At the r²SCAN + T-matrix and Boltzmann transport level, tantalum at the carbon position (Ta_C) in 4H-CSi (space group P63mc) (polytype 4H, C k-site, charge state +2, 1 unpaired e⁻, Ta relaxed off-site, carrier scattering excluded, N_def = 1E20/cm³, 300 K, single-mode RTA) (remark: this method missed its lab check on dopants that give free carriers; the defect's scattering is probably a little low; leaves out scattering by the defect's spin or reorientation) shows a cut-off frequency below which phonon modes account for 50% of the lattice heat conduction of 2.1 THz and a phonon mean free path at 50% cumulative thermal conductivity of 660 nm.